Calculated properties

an unbroken Si–Si bond near the interface of SiO$_2$ with relaxed Si$_{0.5}$Ge$_{0.5}$(001) (0.5 Å into the Si0.5Ge0.5 from interface 1, at a site bonded to 1 Ge + 1 O + 2 Si) was studied in HISS (remark: one site in one model; shallow levels aren't counted), where its lowest-energy charge state over the entire Si$_{0.5}$Ge$_{0.5}$ bandgap equals 0.00 e.